First-principles data

## amorphous InGaZnO4, Ga atom (bonded to 4 O at 1.83 to 1.87 Å), defect-free, melt-quenched sample 1
r2SCAN with semicore states results
remark: such values missed their lab check; a learned potential made the glass
⁷¹Ga QCC (C_Q): -8.0 MHz